Simulation summary

With r2SCAN, we obtain for CsSr<sub>2</sub>NpO<sub>5</sub> (Immm, orthorhombic) a theoretical band-gap energy of 1.2 eV.